According to r2SCAN meta-GGA, trigonal As2Cd2Eu in P-3m1 has a computed band-gap energy of 0.00 eV.
At the DFT (PBE) level, the (100) surface of LaPd2Si2 in I4/mmm (6.5 Å film) shows a nearest-neighbor distance averaged over all atoms of 2.583 Å, a film thickness (nucleus to nucleus) of 4.426 Å and a shortest interatomic distance of 2.371 Å.
At the r2SCAN+D3(BJ) level, a nanosheet of monoclinic GaIn3SSe3 in Cm (2-layer) shows a cleavage energy of 0.25 J/m².
At the MACE-MPA-0 (machine-learned potential) level, a C_N center (next to 3 In and 3 Sc) in rhombohedral GaIn2N5Sc2 in R3m (1 out of 20) shows an energy of substitution of 2.57 eV.
At the DFT (PBEsol) level, a neutral O vacancy (4-fold site) in HfZrNb2O8 in I-42m (24-atom cell) shows a mean density of states in a window of roughly ±0.4 eV centred on E_F of 0.335 states/eV per atom.
According to r2SCAN meta-GGA, a V_Al[0] center (site 4 of 8) in orthorhombic Al8MoTi3 in Imm2 (24-atom supercell) has a mean density of states in a window of roughly ±0.4 eV centred on E_F of 0.532 states/eV per atom.
At the r2SCAN meta-GGA level, the (110) surface of IrWO5 in Amm2 (5.5 Å film) shows a mean density of states in a window of roughly ±0.2 eV centred on E_F of 0.548 states/eV per atom.
At the r2SCAN+D3(BJ) level, a nanosheet of tellurantimony (Sb2Te3) (3-layer) shows a CBM depth below vacuum of 4.25 eV.